DFT results

At the HSE06 level, the orthorhombic LaFeSi2 (001) surface [Cmcm] (8.0 Å film) shows a calculated bandgap of 0.0 eV.

At the HISS level, a film with its surfaces parallel to the (100) planes of Fe3Ir (about 8 Å thick ({0001} on the underlying hexagonal axes), with Mn for the outermost Fe) shows a net magnetization of 2.9 μB/atom.

At the HSE06 level, the (110) surface of LiGaSi [F-43m] (10.3 Å film) shows a calculated bandgap of 0.0 eV.

According to HSEsol, a neutral Si antisite on the Ag site in tetragonal SrAgSi [I-4m2] (30-atom cell) has a density of states within about 0.4 eV of the Fermi energy of 0.413 states/eV per atom.

According to PBEsol, monoclinic Cu2HfS3 [C2/m] (remark: doubtful) has a harmonic average of the effective mass of holes over crystal directions of 0.924 m₀.

At the HSE06 level, the tetragonal V3Ga2 (100) surface [P4/mbm] (13.0 Å film) shows a density of states within about 0.2 eV of the Fermi energy of 0.460 states/eV per atom.

At the r2SCAN level, FeCo3Ni4 [R3m] shows a density of states within about 0.2 eV of the Fermi energy of 0.994 states/eV per atom, a spin polarisation near the Fermi level of -73.03 % and a largest local magnetic moment (spin contribution) of 2.867 Bohr magnetons.

At the r2SCAN level, Si4C [I41/amd] shows a formation energy per atom of 0.2 eV atom⁻¹.

According to LDA, the tetragonal Ir4CoAl5 (110) surface [P4/mmm] (8.4 Å film) (remark: doubtful: it includes the strain energy of another functional's geometry) has a surface energy of 2.6 J/m².

According to HSE06, a Ge-on-P substitution in hexagonal Sr3Ca3As4P2 [P-62m] (1 in 6) (remark: doubtful) has a total spin magnetic moment of the cell of 1 Bohr magnetons.

At the LDA level, the (110) surface of BaCu4P2 [C2/m] (3.8 Å film) shows an electron work function of 4.1 eV.

According to HISS, stannite Cu2HgGeS4 [I-42m] has a calculated largest spacing between adjacent energy levels near the Fermi level of 1.783 eV and a calculated energy gap between occupied and unoccupied states of 1.783 eV. Measurements on Cu2HgGeS4 (high-temperature orthorhombic, Pmn21) find a band gap of 1.6 eV.

According to HSEsol, the orthorhombic InCu3O2 (110) surface [Cmce] (6.9 Å film) has a calculated bandgap of 1.0 eV.

According to PET-OMAD-S (machine-learned potential), triclinic Au2C3Se3 [P-1] has a V/N of 19 A^3/atom.

At the HSE06 level, a Bi-on-vanadium substitution in hexagonal trivanadium tetrasulfide [P63/m] (1 in 12) (remark: doubtful: the cell isn't fully relaxed) shows an energy of substitution of 4.9 eV.

According to PBEsol, a film with its surfaces parallel to the (110) planes of Mg3Zn2In (about 9 Å thick (on the ordered crystal's own axes), with Ca for the outermost Mg) has a density of states within about 0.2 eV of the Fermi energy of 0.425 states/eV per atom.

According to r2SCAN+rVV10, a neutral F monovacancy (site 2 of 3) in orthorhombic BaSn2F5I [Pmma] (36-atom cell) has a total spin magnetic moment of the cell of 1 Bohr magnetons and a largest local magnetic moment (spin contribution) of 0.052 Bohr magnetons.

According to PBEsol, the cubic boron monoarsenide (110) surface (6.8 Å film) has a surface energy of 1.7 J/m².

At the PBEsol level, orthorhombic Ca7Pd2Au2 [Imm2] shows a formation energy per atom of -0.6 eV atom⁻¹.

At the HISS level, the (100) surface of Fe3Al [I4/mmm] (10.0 Å film) (remark: doubtful: the run may have ended in a false, metastable or unconverged electronic or spin state) shows a net magnetization of 2.0 μB/atom.

At the PBEsol level, TiVGe [Pnma] shows a V/N of 15 A^3/atom.

At the r2SCAN level, the neutral Sr self-interstitial in monoclinic Sr6AuN [C2/m] (32-atom cell) shows a greatest distance moved by any host atom of 3.552 Å.

At the rVV10 level, a 2D sheet of monoclinic Hf2VSnS8 [P2/m] (1 layer) shows a cleavage energy Ecl of 0.4 J/m².

According to EAM (force field), the monoclinic Pt3Au2Cu4 (001) surface [C2/m] (15.6 Å film) has a surface energy of 2.7 J/m².

According to r2SCAN, the monoclinic Fe4ZnGa (100) surface [C2/m] (3.5 Å film) has a net magnetization of 2.0 μB/atom.

At the PBEsol+D3(BJ) level, trigonal ordered K0.5Na0.5GeAs [P3m1] (remark: doubtful: it includes the strain energy of another functional's geometry) shows a formation energy per atom of -0.3 eV atom⁻¹.

At the HSE06 level, the tetragonal Sr2SbBr (100) surface [I41/amd] (9.7 Å film) shows an IP of 3.8 eV.

At the HISS level, the monoclinic LiBeN (001) surface [P21/c] (11.8 Å film) shows an EA of 2.9 eV.

According to LDA, trigonal BaMg2N2O8 [P-3] has a formation energy per atom of -1.7 eV atom⁻¹.

According to MACE-MPA-0 (machine-learned potential), a neutral Rb vacancy (site 2 of 3) in Rb3KCu2P2 [Pm] (32-atom cell, from the pure elements) has a ΔEf of 0.3 eV.

At the BEEF-vdW level, a Ge-on-vanadium substitution in A15 V3Co (1 in 24) shows a density of states within about 0.4 eV of the Fermi energy of 1.090 states/eV per atom.

At the PBEsol level, Ni substituting for Cr (site 2 of 2) in Cr2WMoC4 [Pmm2] (1 in 8) shows a density of states within about 0.4 eV of the Fermi energy of 0.359 states/eV per atom.